a-InGaZnO (In:Ga:Zn = 3:2:1), O atom (bonded to 1 In, 1 Ga and 1 Zn; 2.68 Å from the defect) at interstitial H (charge -1; as H on metal; nearest metals In at 1.9 Å, In at 1.9 Å, Zn at 2.3 Å, In at 2.7 Å and Ga at 3.3 Å) by LAK on r²SCAN geometries (remark: such values missed their lab check; a learned potential made the glass; usually not the lowest form at this charge) → quadrupole coupling C_Q of ¹⁷O 4.86 MHz
amorphous InGaO_x (In/Ga = 1/2), O atom (bonded to 1 In and 2 Ga at 1.82 to 2.10 Å), pristine structure from quench run 7 by r²SCAN (remark: such values missed their lab check; a learned potential made the glass) → quadrupole coupling C_Q of ¹⁷O 7.08 MHz, field-gradient asymmetry η 0.35
amorphous GaZnO_x (Ga/Zn = 1/1), O atom (bonded to 2 Ga and 2 Zn at 1.84 to 2.20 Å), pristine structure from quench run 7 by HSE06 on r²SCAN geometries (remark: such values missed their lab check; a learned potential made the glass; the sign means little, as η is near 1) → quadrupole coupling C_Q of ¹⁷O -2.98 MHz